First-principles data

| formula | space group | system | method | remark | result | expt. |
|---|---|---|---|---|---|---|
| lutetium oxide Lu2O3 | No. 63 | (010) in-plane biaxial strain of -1% | DFT-PBEsol | - | computed Eg (direct) 2.390 eV | unstrained Lu2O3 (cubic, Ia-3): band gap 5.8 eV |
| B8N2AsP3Sb2 | No. 5 | - | r2SCANh | - | computed Eg (direct) 2.091 eV; median photon energy of the optical transitions 6.204 eV | - |
| Mg2BaSi2O7 | No. 15 | +4.5% (001) biaxial strain, out-of-plane dimension fixed | DFT-HSE06 | - | computed Eg (direct) 5.913 eV; strain energy per atom 10.77 meV atom⁻¹; ⟨σ∥⟩ (tension positive) 3.547 GPa | - |
| tin zinc sulfide Sn2Zn5S7 | No. 160 | - | r2SCAN+rVV10 | doubtful: the gap is so narrow that the bands may be crossed or inverted | computed Eg (direct) 0.681 eV | - |